formula  space group  functional  result
Sn2InMg2  P4/mbm  r2SCAN meta-GGA  real part of the relative permittivity at 633 nm -32; imaginary dielectric function ε_2(633 nm) 43
Al4ZnFe15  P4/mmm  r2SCAN meta-GGA  ⟨V_Bader⟩(Fe) 13.3 Å³; ⟨V_Bader⟩(Zn) 12.2 Å³; ⟨V_Bader⟩(Al) 7.6 Å³